DFT results

compound & system & functional & remark & result \\
\hline
rutile-structured TiO$_2$ & (101) film clamped to the lattice of IrO2, space group P21/c & r2SCAN+rVV10 & not checked against measurements & O character of the VBM 0.97; normalized projection of the CBM onto Ti atoms 0.96 \\
rutile-structured TiO$_2$ & (101) film clamped to the lattice of WO2, space group P1 & r2SCAN+rVV10 & not checked against measurements & O character of the VBM 0.94; Ti character of the VBM 0.06; normalized projection of the CBM onto Ti atoms 0.95; normalized projection of the CBM onto O atoms 0.05 \\
rutile-structured TiO$_2$ with 2 calcium substituted for titanium and 2 missing oxygen atoms per 8 formula units & lowest arrangement found, stress-free, space group Ima2 & r2SCAN+rVV10 & not checked against measurements; the rutile cell is probably only metastable; the rutile cell is partly reconstructed & O character of the VBM 0.98; normalized projection of the CBM onto Ti atoms 0.91; normalized projection of the CBM onto O atoms 0.08 \\
perovskite SrTiO$_3$:La,Al (1 La_Sr + 1 Al_Ti per 4 f.u.) & lowest arrangement found, (111) film at -2% biaxial strain, space group P1 & r2SCAN+rVV10 & not checked against measurements; for one orientation of the dopants & O character of the VBM 0.97; normalized projection of the CBM onto Ti atoms 0.95 \\
CaZrO$_3$ in its perovskite form & (001) film at -1% biaxial strain, space group P21/m & r2SCAN+rVV10 & not checked against measurements & O character of the VBM 0.96; normalized projection of the CBM onto Zr atoms 0.86; normalized projection of the CBM onto O atoms 0.08; normalized projection of the CBM onto Ca atoms 0.06 \\
Sc/F co-substituted rutile TiO$_2$ (1 Ti-site Sc and 1 O-site F per 8 f.u.) & lowest arrangement found, stress-free, space group Imm2 & r2SCAN+rVV10 & not checked against measurements & O character of the VBM 0.97; normalized projection of the CBM onto Ti atoms 0.93; normalized projection of the CBM onto O atoms 0.06 \\
CaTiO$_3$ in its perovskite form & (111) film clamped to the lattice of SrRuO3, space group Pc & r2SCAN+rVV10 & not checked against measurements & O character of the VBM 0.95; normalized projection of the CBM onto Ti atoms 0.92; normalized projection of the CBM onto O atoms 0.06 \\
anatase TiO$_2$ supercell of 16 formula units with 1 Ti replaced by Al and 1 H added interstitially & lowest arrangement found, stress-free, space group P1 & r2SCAN+rVV10 & not checked against measurements & O character of the VBM 0.98; normalized projection of the CBM onto Ti atoms 0.98 \\
rutile-structured TiO$_2$ with 4 scandium substituted for titanium and 2 missing oxygen atoms per 8 formula units & lowest arrangement found, stress-free, space group P1 & PBEsol & not checked against measurements; the rutile cell is probably only metastable & O character of the VBM 0.95; normalized projection of the CBM onto Ti atoms 0.80; normalized projection of the CBM onto O atoms 0.10; normalized projection of the CBM onto Sc atoms 0.10 \\
rutile-type TiO$_2$ with 1 Sn substituted for Ti per 8 formula units & (101) film clamped to the lattice of IrO2, space group P-1 & r2SCAN+rVV10 & not checked against measurements; for one orientation of the dopants & O character of the VBM 0.98; normalized projection of the CBM onto Ti atoms 0.93; normalized projection of the CBM onto O atoms 0.06 \\
rutile-structured TiO$_2$ & (001) film clamped to the lattice of SnO2, space group I-4 & r2SCAN+rVV10 & not checked against measurements & O character of the VBM 0.94; Ti character of the VBM 0.06; normalized projection of the CBM onto Ti atoms 0.95; normalized projection of the CBM onto O atoms 0.05 \\
anatase TiO$_2$ supercell of 8 formula units with 4 In and 4 Ta substituting for Ti & lowest arrangement found, stress-free, space group P2/c & r2SCAN+rVV10 & not checked against measurements & O character of the VBM 0.96; normalized projection of the CBM onto Ta atoms 0.62; normalized projection of the CBM onto In atoms 0.31; normalized projection of the CBM onto O atoms 0.07 \\